r2SCAN+rVV10 predicts that the reaction Ga(CH3)3(g) → Ga(CH3)2* + CH3* (dissociative adsorption) at the two atoms of one dimer (bare Si and bare Si) on otherwise Cl-terminated Si(001)-(2×1) (cell area 2.36 nm²) (remark: its k-points omit Γ, so the gap may be too wide) has a highest occupied level of the slab relative to the vacuum level before the reaction of -6.06 eV and a lowest unoccupied orbital energy of the unreacted slab on the vacuum scale of -4.90 eV.